Q: What does r2SCAN with semicore states give for an O atom (bonded to 1 In and 2 Ga at 1.81 to 2.31 Å) in amorphous oxide of In and Ga in the atomic ratio 3:1 (defect-free quenched configuration #3) (remark: such values missed their lab check; a learned potential made the glass)?
A: The nuclear quadrupole coupling constant C_Q of ¹⁷O is 6.09 MHz.

Q: What does r2SCAN on HSE06 geometries give for interstitial O in 4H-SiC (space group P63mc) (4H polytype, charge +1, spin 1/2, about Cs symmetry, nucleus: C with 4 Si at 1.85 to 1.90 Å, 2.78 Å from the atom with the most spin, mean of 2 alike)?
A: The N↑ − N↓ in the atom's Voronoi cell is 0.032 electrons.

Q: What does optB88-vdW//rev-vdW-DF2 give for NbH3Cp adsorbed on Si-terminated NbSi2(10-12) (remark: the same calculation in rev-vdW-DF2 missed its lab check; the surface itself rearranges)?
A: The energy of formation from Nb(s), CH4(g) and H2(g) is 2.86 eV.

Task: estimate the RPBE//rev-vdW-DF2 result for MoCl4 on Mo(110) (remark: the same calculation in rev-vdW-DF2 missed its lab check; some starts fell apart, so it may be short-lived).
Answer: adsorbate binding energy (negative = attractive) -3.59 eV and energy of formation from Mo(s), HCl(g) and H2(g) -4.28 eV

Task: estimate the HSE06-D3(BJ)//r2SCAN+rVV10 result for the etch step (*O)2Si(CH3)2 + HF(g) + HF(g) → (*O)2SiF(CH3) + CH4(g) + HF(g) (HF replacing CH3, with a second HF as the proton's relay) on a-SiO2 with 4.1 Si-CH3 groups/nm² (Si center, neighbors before reaction O (1.64 Å), O (1.65 Å), C (1.84 Å) and C (1.85 Å), scission of the 1.85 Å bond, 1.45 nm² cell) (remark: not checked against measurements; one patch of a glass that a learned potential made; one site of one small amorphous model).
Answer: combined adsorption energy E_ads of both molecules in the pre-reaction complex (negative if favourable) -0.84 eV and reaction energy E_rxn (separated reactants to separated products, best of the sites sampled) -2.18 eV

Q: What does HSE06 (partly with r2SCAN force constants) + T-matrix give for lead substituting for magnesium (Pb(Mg)) in rock-salt magnesium monoxide (charge-neutral) (remark: not checked against measurements)?
A: The resonance frequency for phonon scattering is 2.9 THz.

Q: What does r2SCAN+rVV10//rev-vdW-DF2 give for the RuF5* + H* -> RuF4* + HF* step on the Ru/Si-terminated CsCl-type RuSi(110) slab (remark: this method puts whole depositions too far uphill)?
A: The reaction energy at infinite separation of the adsorbed species is 0.66 eV.

Q: What does r2SCAN+rVV10 give for the reaction H* + H* → H2(g) (recombinative desorption) at the two atoms of one dimer (Ge-H and Ge-H) on otherwise clean Si(001)-2×1, with its top two layers of Ge (2.36 nm² surface cell) (remark: other bonds change too; the surface rearranged as it relaxed)?
A: The R(H-H) in the transition-state geometry, new bond is 1.11 Å, the TS bond length of the shorter of the two Ge–H bonds that are cleaved is 1.69 Å, the TS bond length of the longer of the two Ge–H bonds that are cleaved is 2.02 Å and the lower bound on ν_imag at the transition state is 1184 cm^-1.

Q: What does r2SCAN+rVV10 give for the reaction Si-N + CH3OH → Si-OCH3 + H-N of one molecule with one Si-N bond in hydrogenated amorphous silicon carbon nitride (SiCN:H) with 39 at.% H (model composition Si36N22C28H54) (at one 1.77 Å bond picked as typical, with the attacked Si bonded to 1 N and 3 C, and the leaving N to 3 Si at angles of 113° and 119° to the bond, with the molecule beside it, before it reacts) (remark: the glass is a bond-switching model)?
A: The atoms-in-molecules (AIM) charge on the Si undergoing attack is 2.86 e, the q_Bader(leaving N) is -2.31 e, the Bader charge on the O atom of the molecule is -1.21 e and the QTAIM charge of the transferred H atom is 0.62 e.

Q: What does ωB97M-V//ωB97X-D3(BJ) give for the gas-phase dissociation CH2OMe⁺ → HCHO + CH3⁺ (parent molecule: methoxymethyl radical) (remark: not checked against measurements)?
A: The energy of dissociation at 0 K is 3.18 eV.

Q: What does one-shot HSE06 on r2SCAN+rVV10 orbitals and geometries give for a free-standing (0001) film of 6 cation layers cut from layered hexagonal (P63/mmc) ZnO (orientation given in the axes of a 3.4 × 3.4 × 4.4 Å cell, both faces clean) (remark: not checked against measurements; the k-mesh can miss a band edge)?
A: The bulk-referenced electron affinity (average of the two surfaces) is 3.95 eV.

Q: What does r2SCAN meta-GGA give for Hf0.5Zr0.5O2 in the tetragonal P42/nmc structure with Gd replacing 6.25% of the cations, charge-balanced by vacancies on 1.56% of the O sites (film constrained in plane to the (001) net of the polar phase, biaxially strained by +1%, own lowest-energy orientation, alloy modeled by one Hf15Zr15Gd2O63 SQS) (remark: the same calculation in r2SCAN+rVV10 missed its lab check; the tetragonal cell is distorted, and is tetragonal only on average)?
A: The energy relative to the polar orthorhombic Pca2_1 film is 26.8 meV per formula unit.

Q: What does optB88-vdW//rev-vdW-DF2 give for CCHCH2CCCH2CH2CHO adsorbed on Ru(0001) (remark: the same calculation in rev-vdW-DF2 missed its lab check)?
A: The formation energy relative to CH4(g), H2O(g) and H2(g) is 6.46 eV.

Task: estimate the PBEsol at r2SCAN's lattice result for interstitial H in C (space group Fd-3m) (charge 0, D3d symmetry, local vibrational mode: the only one) (remark: rough, as the stretch pulls hard on its neighbours).
Answer: mode frequency (harmonic) 2819 cm^-1

Q: What does transition-state theory on optB88-vdW//r2SCAN+rVV10 (no better than guessing on published processes) give for the initial uptake of tetrakis(dimethylamido)hafnium after the inhibitor iodoethane (100 Pa; a layer with a one-molecule gap in each cell wherever it stays) on bare W(110) versus amorphous Si3N4 with 4.3 NH2 and 4.3 NH per nm² (precursor at 10 Pa) (remark: r2SCAN+rVV10 missed its lab check on sticking probabilities; first steps on ideal surfaces, not a film's selectivity; one patch of a glass that a learned potential made; the slab has a lower form; this approach missed its lab check on selectivity; uptake on W(110) may be too high)?
A: The log10 of the ratio of the uptake rate on W(110) to that on Si3N4 at 150 °C is -8.2, the log10 of the ratio of the uptake rate on W(110) to that on Si3N4 at 250 °C is -7.0 and the log10 of the ratio of the uptake rate on W(110) to that on Si3N4 at 350 °C is -5.9.

Q: What does r2SCAN meta-GGA give for a free-standing 0.99 nm thick (001) film of Ru2Si (space group Pnma) (16 atomic planes, both surfaces ending in Si 0.24 Å above the adjacent Ru plane as cut)?
A: The DOS at EF is 0.711 states/(eV atom).

Q: What does r2SCAN meta-GGA give for polar orthorhombic (Pca21) Hf0.5Zr0.5O2 ((001) film at +1% biaxial strain, one quasi-random Hf16Zr16O64 cell, single domain, axis 1 the long one and 3 along the polarization as counted from fluorite) (remark: not checked against measurements)?
A: The effective thin-film piezoelectric coefficient d33,f (substrate-clamped, along the surface normal) is -4.56 pm/V.

Q: What does r2SCAN-D4/SMD//B3LYP-D4 with no outer waters give for the aqueous conversion of [Al(H2P2O7)(H2O)5]⁺ (octahedral, singlet, ligand bound by 1 phosphoryl O, protonated at phosphoryl O ×2) to [Al(H2P2O7)(H2O)4]⁺ (octahedral, singlet, ligand bound by 2 phosphoryl O, protonated at phosphoryl O ×2) (balanced by liquid water; ligand, in any protonation state: pyrophosphate) (remark: not checked against measurements)?
A: The standard-state Gibbs free energy change (25 °C) is -14.3 kJ/mol.

Task: estimate the r2SCAN meta-GGA result for interfacial S in the Mo(110)/Si3N4(0001) coincidence interface (beta polymorph of Si3N4) (one solute per 1.05 nm² of interface, lattice-matched at 15:2 surface cells with a 19.5° twist, mismatch strain of 3.6% and 1.5% taken up by Si3N4) (remark: not checked against measurements; an idealized interface, with no sites tried inside the Si3N4; the fracture surfaces are metastable).
Answer: free-surface segregation energy in molybdenum, solute on the Mo fracture surface, referenced to a bulk substitutional site (negative if bound) -4.70 eV

Task: estimate the ωB97M-V//ωB97X-D3(BJ) result for the gas-phase dissociation FeCpCl(CO)2⁺ → FeCp(CO)2⁺ + Cl (remark: not checked against measurements).
Answer: energy of dissociation at 0 K 2.29 eV

Q: What does r2SCAN+rVV10 give for a freestanding (110)-oriented monoclinic ZrO2 (P21/c) thin film with a thickness of 8 cation layers (O → 2 Cl substitution, 1 per 39 Å² on each side) (remark: not checked against measurements)?
A: The diagonal component of the surface stress tensor along the 5.29 Å cell edge (tension positive) is -1.15 N/m, the surface stress τ transverse to the 5.29 Å unit-cell edge (τ > 0 tensile) is 0.24 N/m and the magnitude of the surface stress fxy (x along the 5.29 Å cell edge) is 0.11 N/m.

Q: What does DD-RSH-CAM give for interstitial N in γ-InSe (space group R3m) (remark: a lower state may be missing; this method missed its lab check)?
A: The max. stable charge state q is 0.00 e and the lowest stable net charge is -1 e.

Task: estimate the rev-vdW-DF2 result for CH3CHOH on W(110).
Answer: shortest C–W bond length between adsorbate and surface 2.25 Å, shortest H–W bond length between adsorbate and surface 2.08 Å, shortest O–W bond length between adsorbate and surface 2.23 Å, longest intra-adsorbate C-H bond length 1.15 Å, length of the C–C bond in the adsorbed state 1.53 Å and C-O bond length of the adsorbed species 1.52 Å

Q: What does r2SCAN meta-GGA give for B on Ga's site next to a vacancy of As in zinc-blende GaAs (space group F-43m) (charge +1) (remark: such values missed their lab check, which had only other elements; one k-point can split like atoms by about 0.3 eV)?
A: The initial-state Ga 2p BE shift vs. the perfect crystal (avg. of 2 atoms, 3.0 Å from defect center) is 0.56 eV, the Ga 2p EB(defective) − EB(pristine) in the initial-state picture for an atom 3.7 Å from the defect centre is 0.85 eV, the mean Ga 2p BE shift vs. defect-free bulk in the initial-state approximation (2 atoms 4.0 Å from the defect centre, lower-valued of 2 groups at this distance) is 0.30 eV, the average initial-state Ga 2p core-level shift (CLS, binding-energy scale) from pristine bulk for 2 atoms in the shell 4.0 Å from the defect center, higher in value of the shell's 2 environments is 0.40 eV and the initial-state Ga 2p BE shift vs. the perfect crystal (avg. of 3 atoms, 4.8 Å from defect center) is 0.27 eV.

Task: estimate the HSE06 ΔSCF on r2SCAN geometries result for molybdenum substituting for hafnium (Mo(Hf)) in baddeleyite-type hafnium(IV) oxide (charge +2, atom: O with 1 Mo at 1.85 Å and 2 Hf at 2.21 to 2.28 Å, 1.8 Å from the defect) (remark: such values missed their lab check).
Answer: O 1s XPS chemical shift vs. the equivalent site in the defect-free crystal 1.47 eV and O 1s core-level binding energy shift relative to the average over O sites in the perfect crystal 1.21 eV

Task: estimate the r2SCAN+rVV10 result for the reaction O-H* + O-SiHCl2* → (O)2SiHCl* + HCl (later ligand exchange; following O-H* + SiHCl3 → O-SiHCl2* + HCl; the grafted Si is bonded to one O of the surface) on a-InGaZnO4 surface, OH coverage 6.9 nm⁻² (1.16 nm² surface cell) (remark: one patch of a glass that a learned potential made; the saddle covers only part of the step).
Answer: ZPE correction to Ea 0.02 eV

Task: estimate the rev-vdW-DF2//r2SCAN+rVV10 result for the reaction Ga(CH3)2* + F* + CH4(g) → Ga(CH3)3* + HF(g) at a top Ga atom (originally bonded to 6 F) on GaF3(01-12) (6-fold coordinated site) (2.01 nm² surface cell) (remark: not checked against measurements; a state may be metastable).
Answer: reaction energy of ligand uptake 1.60 eV

Q: What does B2GP-PLYP-D3(BJ)//ωB97X-D3(BJ) give for the removal of one bromine atom from an isolated SF5Br molecule to leave SF5 (remark: not checked against measurements)?
A: The bond dissociation energy (BDE) at 0 K is 1.77 eV.

Task: estimate the PBE0-D3(BJ)//ωB97X-D3(BJ) result for gaseous Ru(OH)4⁻ (quartet, anion of: tetrahydroxoruthenium) (remark: the doublet is spin-contaminated, so the true gap may differ much).
Answer: electronic energy of the doublet relative to the quartet 0.58 eV

Task: estimate the transition-state theory on r2SCAN+rVV10 result for the reaction NH2* + EtOH → OEt* + NH3 (EtOH = ethanol) on AlN(0001) with a mixed 3:1 NH2:NH3 termination, one group on every top Al atom (A = 1.00 nm², P = 10 Pa) (remark: this method missed its lab check on sticking probabilities; an unconfirmed saddle; the polar slab has an unscreened field; with estimated vibrations).
Answer: log10 of the net rate per site in s⁻¹ at 150 °C, ignoring competing reactions -30.4, log10 of the net rate per site in s⁻¹ at 250 °C, ignoring competing reactions -24.8, log10 of the net rate per site in s⁻¹ at 350 °C, ignoring competing reactions -21.0 and log10 of the net rate per site in s⁻¹ at 450 °C, ignoring competing reactions -18.2

Task: estimate the r2SCAN+rVV10 result for the reaction SiH2Cl2(g) → SiHCl2* + H* (dissociative adsorption) at the two atoms of one dimer (bare Si and bare Si) on otherwise H-covered Si(001) with a (2×1) reconstruction (2.36 nm² surface cell).
Answer: R(Si-Si) in the transition-state geometry, new bond 2.95 Å, transition-state interatomic distance of the H–Si bond made in the reaction 1.68 Å, d(Si–H) at the TS (bond cleaved) 1.60 Å and lower bound on ν_imag at the transition state 84 cm^-1

Q: What does transition-state theory on ωB97M(2)//ωB97M-V give for the gas-phase reaction SeH(CF3) → Se + CHF3 (remark: not checked against measurements; the products need a change of spin)?
A: The log10 k∞ (s⁻¹) at 200 °C is -16.3, the log10 k∞ (s⁻¹) at 300 °C is -11.2 and the log10 k∞ (s⁻¹) at 400 °C is -7.6.